reconstructed a-SiO2 surface with OH, further modified with 4.1 HF per nm², recoil ejection of SiF2(OH) from the surface, kick along the outward normal to the group SiF2(OH) as a whole, which has 1 Si-O bond to the surface and whose Si lies 2.76 Å below the highest atom, 1.45 nm² cell at 0 K / r²SCAN molecular dynamics (remark: not checked against measurements; may be off, as the trajectory didn't conserve energy well; a weaker kick sends it skimming sideways, and might free it in the end; a learned potential made the glass; the threshold for a recoil of one of its atoms alone could be quite different) / min. recoil energy required for ejection 14.9 eV / ratio of the recoil energy threshold to the removal energy with atoms held fixed 2.06
hydroxylated monoclinic HfO2(-111), with 2.3 terminal OH and 2.3 bridging OH per nm², band of the skeletal bend at Si bonded to C, two Cl and two O (one mode per cell) at the reacting site after the step O-H* + Si(nPr)Cl3 → O-Si(nPr)Cl2* + HCl, 1.3 nm² cell / r²SCAN+rVV10 (remark: the product may have lower forms) / contrib. of named motion to band 40 %
amorphous In-Ga-Zn oxide (In:Ga:Zn = 1:1:2), Zn atom (bonded to 4 O; 2.52 Å from the defect) at interstitial H (charge -1; as a hydroxyl; nearest metals Zn at 2.4 Å, Zn at 2.4 Å, Zn at 2.5 Å, Zn at 2.8 Å and In at 2.9 Å) / DFT (r2SCAN) (remark: such values missed their lab check; a learned potential made the glass; it may ionize in a larger cell; metals trap two of the electrons, and in HSE06 such forms are almost never as stable as charge +1; includes a lasting rearrangement of the glass; the sign means little, as η is near 1) / ⁶⁷Zn NQCC (C_Q) -17.8 MHz / EFG asymmetry parameter η 0.91
pentatungsten trisilicide (W5Si3) (I4/mcm), native tungsten interstitial / RPBE (remark: the same calculation in r2SCAN missed its lab check on diffusion in compounds; its lowest form is W on Si's site plus Si interstitial; a lower path may exist; the path runs obliquely to this direction) / migration barrier in the basal plane 1.96 eV / activation energy for diffusion in the basal plane (formation + migration), stoichiometric crystal at 300 °C 6.67 eV / migration energy in the basal plane, referenced to the lowest-energy metastable state on the migration path 1.71 eV / transition-state energy for basal-plane migration, referenced to the unreconstructed defect 1.19 eV
4H-silicon carbide (P6_3mc), complex formed by boron at the silicon position and magnesium at the silicon position, 4H polytype, charge -2, spin 1/2, on the quasi-cubic site of Si and the quasi-cubic site of Si, about C1 symmetry, nucleus: Si with 4 C at 1.87 to 1.90 Å, 1.87 Å from the atom with the most spin / hybrid DFT (HSE06) / integrated spin magnetization in the atom's Voronoi volume 0.006 electrons / integrated s spin density inside the atomic PAW sphere -0.004 electrons / integrated p spin density inside the atomic PAW sphere -0.007 electrons / d contribution to the site's PAW-sphere spin magnetisation 0.011 electrons
SiH(NMe2)3 adsorbed on fluorinated rutile TiO2(110), with 5.2 terminal F and 5.2 bridging F per nm², coverage 0.87 per nm², intact / r²SCAN+rVV10 in VASP (remark: not checked against measurements; the gap nearly closes, so it's sensitive to the cell and method; depends on the slab's thickness; the surface is metastable, as it has a lower form; at best metastable, as a reacted form is lower in r2SCAN+rVV10) / adsorption energy (negative if bound) -1.22 eV
amorphous In-Ga-Zn oxide (In:Ga:Zn = 4:1:1), O atom (neighbours Ga at 1.85 Å (which has 4 O), In at 2.06 Å (5 O), In at 2.14 Å (5 O); 2.33 Å from the defect) at an O vacancy (charge +2; the missing O was bonded to 2 In and 1 Ga; nearest metals In at 2.5 Å, Ga at 2.6 Å, In at 2.6 Å, In at 3.2 Å and In at 3.5 Å), 1 eV broadening, energy scale calibrated to ZnO's measured peak / r²SCAN with half a core hole (remark: such values missed their lab check; a learned potential made the glass) / O K-edge absorption threshold (taken at a cross-section of 0.25 Mb) 532.02 eV / centre of gravity of the oxygen K-edge X-ray absorption spectrum over 528–548 eV 538.62 eV / photon energy of the 1st of 3 absorption maxima at the oxygen K edge 534.5 eV / photon energy of O K-edge absorption peak 2 of 3 538.5 eV / position of the 3rd of 3 oxygen K-edge X-ray absorption peaks 543.8 eV
Al3Ru2 (I4/mmm), interstitial boron atom, most stable site, B next to 2 Al and 4 Ru, B taken from α-rhombohedral B / r²SCAN+rVV10 on rescaled r²SCAN geometries (remark: not checked against measurements) / dissolution energy neglecting zero-point vibrations 1.02 eV
vitreous Si4O5N2, reaction Si-O + H2 → Si-H + H-O of one molecule with one Si-O bond, at one 1.62 Å bond picked as typical, with the attacked Si bonded to 3 O and 1 N, and the leaving O to 2 Si at an angle of 124° to the bond, with the molecule beside it, before it reacts / r²SCAN+rVV10 (remark: a learned potential made the glass) / Si–O distance (attacked atom to leaving atom) 1.61 Å / Si···H separation of the attacked centre and the guest molecule's attacking atom 3.71 Å / internuclear distance r between the attacking and transferred H atoms of the molecule 0.74 Å / distance between the leaving O and the transferred H 2.48 Å
one Cl atom on defective freestanding ML 1H-WS2 (single S vacancy in the top plane), at the transition state for passing through / r²SCAN+rVV10 (remark: bonds of the sheet break open) / maximum guest harmonic frequency in the rigid-sheet approximation 410 cm^-1 / 2nd highest harmonic vibrational frequency of the guest (sheet fixed) 182 cm^-1 / 3rd highest harmonic normal-mode frequency of the guest with all host atoms frozen 145 cm^-1
InGaZnO4 quenched into the amorphous state at 270 K ps⁻¹, Ga atom (bonded to 4 O; 3.62 Å from the defect) at an O vacancy with one H 4.0 Å away (charge -1; as H on metal; the missing O was bonded to 2 In and 1 Ga; the metals nearest to the vacant site are Zn at 1.7 Å, In at 2.0 Å, In at 2.5 Å, Zn at 3.0 Å and Ga at 3.5 Å) / DFT (r2SCAN) (remark: such values missed their lab check; a learned potential made the glass; it may ionize in a larger cell; metals trap two of the electrons, and in HSE06 such forms are almost never as stable as charge +1; the sign means little, as η is near 1) / NQCC C_Q for Ga-71 -17.4 MHz / EFG asymmetry parameter η 0.94
reaction Ni(CO)4* → Ni(CO)3* + CO* on Ni-terminated δ-Ni2Si(100) (axes b < a < c) precovered with 7.6 H per nm², 1.05 nm² cell / harmonic transition-state theory on rev-vdW-DF2 (remark: this method missed its lab check on clean surfaces' barriers; the layer rearranges into a higher form than its reference, and a lower one may exist; an adsorbed state may be short-lived; it may split as it lands; the barrier may be too high, as the path starts above the reactants' lowest state; may be too fast, as any rise to the separated fragments isn't counted) / log10 of the rate constant of the forward reaction in s⁻¹ at 200 °C 6.7 / log10 of the rate constant of the forward reaction in s⁻¹ at 300 °C 7.7 / log10 of the rate constant of the forward reaction in s⁻¹ at 400 °C 8.4
amorphous In-Zn oxide (In:Zn = 1:3), O atom (bonded to 3 Zn; to 4 Zn without the defect; 3.19 Å from the defect) at an O vacancy holding two H (charge 0; as two H on metals; the missing O was bonded to 4 Zn; nearest metals Zn at 1.7 Å, Zn at 2.0 Å, Zn at 2.5 Å, Zn at 3.1 Å and Zn at 3.4 Å) / DFT (r2SCAN) (remark: not checked against measurements; a learned potential made the glass; includes a lasting rearrangement of the glass; with the core hole its sign may differ) / ΔEB(O 1s, initial state) with respect to the pristine-film O average -0.36 eV / O 1s binding energy shift in the initial-state approximation, relative to the same atom without the defect -0.20 eV
a-In-Zn-O (cation ratio In:Zn = 5:1), O atom (neighbours In at 2.09 Å (which has 6 O), In at 2.11 Å (6 O), In at 2.19 Å (5 O); 3.45 Å from the defect) at an O vacancy (charge 0; the missing O was bonded to 4 In; nearest metals In at 2.1 Å, In at 2.2 Å, In at 2.6 Å, In at 2.7 Å and Zn at 3.3 Å), 1 eV broadening, energy scale calibrated to ZnO's measured peak / r²SCAN with a full core hole (remark: such values missed their lab check; a learned potential made the glass; the structure isn't a minimum in HSE06) / O K-edge absorption threshold (taken at a cross-section of 0.25 Mb) 530.48 eV / centre of gravity of the oxygen K-edge X-ray absorption spectrum over 528–548 eV 538.22 eV / photon energy of the 1st of 2 absorption maxima at the oxygen K edge 532.7 eV / photon energy of O K-edge absorption peak 2 of 2 539.5 eV
amorphous In-Ga-Zn oxide (In:Ga:Zn = 5:1:3), O atom (bonded to 1 In, 1 Ga and 2 Zn at 1.90 to 2.22 Å), defect-free, quenched sample 6 / HSE06 on r²SCAN geometries (remark: such values missed their lab check; a learned potential made the glass) / ¹⁷O quadrupole coupling constant (C_Q) 2.37 MHz
diamond cubic Si (Fd-3m), Au on Si's site next to N on Si's site, in its lowest form at each charge / hybrid DFT (HSE06) / trace of the relaxation volume tensor for q = +1, EF at the VBM -18.5 Å^3 / ΔV_rel (q = +1, EF = EC) -21.3 Å^3 / (dE_f/dε_∥)_min over orientations, (001) biaxial strain, tension positive, q = +1, EF = E_VBM 93 meV/% / max. slope of formation energy vs. (001) biaxial tensile strain across orientational variants of the defect, q = +1, EF = VBM 178 meV/% / strain derivative of the defect formation energy for uniaxial stress along [110] (tensile strain positive), charge state +1, EF at the VBM, minimum over defect orientations -4 meV/% / maximum strain derivative of the defect formation energy over orientations, uniaxial tension along [110], charge state +1, Fermi level at the VBM 171 meV/%
aqueous-phase intermediate of the oxidation of SiF3-Ge(SiH3)3, a SiGe cluster model, at its Si-Ge bond by the HO2⁻ anion, 3 further explicit waters, etchant at 1 mol/L, multistep oxidation; at this point: adduct / B3LYP-D4/C-PCM / length of the Si–Ge bond to the leaving group 2.418 Å / Si-O bond length (entering group) 1.762 Å / angle between the newly bound group and the leaving group at the reaction center 84 °
β-Ga2O3(010) slab in vacuum (12 cation layers, bulk space group C2/m), indexed on a 12.2 × 3.0 × 5.8 Å cell, bare / r²SCAN+rVV10 (remark: not checked against measurements) / mean cation–O bond length for 2-coordinate O at the surface 1.83 Å / mean Bader charge of 2-coordinate oxygen at the surface -1.19 e / mean cation–O bond length for 3-coordinate O at the surface 1.94 Å / mean Bader charge of 3-coordinate oxygen at the surface -1.27 e
a-InGaZnO (In:Ga:Zn = 3:2:1), In atom (bonded to 6 O; 2.71 Å from the defect) at interstitial H (charge +1; as a hydroxyl; nearest metals Ga at 2.5 Å, In at 2.7 Å, Zn at 2.8 Å, Ga at 3.1 Å and In at 3.1 Å) / HSE06 on r²SCAN geometries (remark: such values missed their lab check, which had only other elements; a learned potential made the glass; includes a lasting rearrangement of the glass) / C_Q (e²qQ/h) of ¹¹⁵In -211 MHz
prereaction complex for gas-phase formation of Al(C2H5)F2 and C2H6 from Al(C2H5)2F and HF by protonolysis, singlet / ωB97M-V//ωB97X-D3(BJ) (remark: not checked against measurements) / 298 K enthalpy referenced to the isolated reactants -49.4 kJ mol⁻¹
a-In-Ga-O (cation ratio In:Ga = 1:5), O atom (bonded to 3 Ga; 1.72 Å from the defect) at an O vacancy (charge +2; the missing O was bonded to 3 Ga; nearest metals Ga at 1.9 Å, Ga at 1.9 Å, Ga at 2.0 Å, Ga at 3.5 Å and Ga at 3.6 Å) / HSE06 on r²SCAN geometries (remark: such values missed their lab check; a learned potential made the glass) / ¹⁷O quadrupole coupling constant (C_Q) 5.00 MHz
beta-silicon nitride (P6_3/m), complex formed by carbon at the nitrogen position and a nitrogen-site vacancy, on the N site with 3 Si neighbours at a mean 1.73 Å and the N site with 3 Si neighbours at a mean 1.74 Å, net spin 0 μB at charge 0 and 1 μB at charge -1 / HISS (remark: such values missed their lab check) / relaxation energy in charge state 0, from the equilibrium geometry of charge state -1 1.31 eV / relaxation energy in charge state -1, from the equilibrium geometry of charge state 0 1.73 eV
amorphous In-Ga-Zn oxide (In:Ga:Zn = 2:1:2), In atom (neighbours O at 2.03, 2.12, 2.27, 2.34 and 2.53 Å; H at 1.80 Å; nearest metal Ga at 3.08 Å; 1.8 Å from the defect) at an O vacancy with one H 3.5 Å away (charge -1; as H on metal; the missing O was bonded to 2 In and 1 Zn; the metals nearest to the vacant site are In at 1.6 Å, Zn at 1.7 Å, Zn at 1.8 Å, In at 3.6 Å and Zn at 4.0 Å) / LAK on r²SCAN geometries (remark: such values missed their lab check, which had only other elements; a learned potential made the glass; metals trap two of the electrons, and in HSE06 such forms are almost never as stable as charge +1) / C_Q (e²qQ/h) of ¹¹⁵In -367 MHz / EFG asymmetry parameter η 0.29
2H-WSe2:Br (P63/mmc, [Br] = 5.0×10²⁰ cm⁻³, 1.56% of Se sites), bulk layered crystal, periodic array of neutral dopants, at the undoped r2SCAN+rVV10 lattice, no spin-orbit coupling / LAK on r²SCAN+rVV10 geometries (remark: not checked against measurements) / Fermi energy measured from the bottom of the conduction band for rigid filling of the undoped host bands with as many electrons 0.133 eV / g(EF) of the undoped host in the rigid-band model at equal electron concentration 6e+21 per eV per cm³